Calculated properties

| Formula | Space group | Functional | Heat of formation [eV per atom] | experiment |
|---|---|---|---|---|
| GaSbTe | R-3m | r2SCAN+rVV10 | -0.24 | - |
| CoGaAl | I4/mmm | DFT (r2SCAN) | -0.18 | - |
| AlNbO4 | I41md | DFT (r2SCAN) | -3.03 | - |
| Cd₃TeO₅ | P2₁/c | r2SCAN+rVV10 | -1.22 | - |
| cubic Laves phase ScFe₂ | - | DFT (r2SCAN) | -0.16 | - |
| Mg₃Zn₂O₅ | R-3m | DFT (r2SCAN) | -2.40 | - |
| barium monoxide | R3c | DFT (r2SCAN) | -2.60 | BaO (Fm-3m): formation enthalpy = -559 kJ/mol (298 K) |
| Fe₄CoPd₆Pt₇ | Pmm2 | DFT (r2SCAN) | -0.23 | - |
| Ru₂VO₄F₂ | C2/m | r2SCAN+U | -1.76 | - |
| HfTi3O5 | Cm | r2SCAN+U | -2.94 | - |
| NiW₂O₆ | Pnnm | r2SCAN+U | -1.96 | - |
| Au₂RuO₃ | P-31m | DFT (r2SCAN) | -0.49 | - |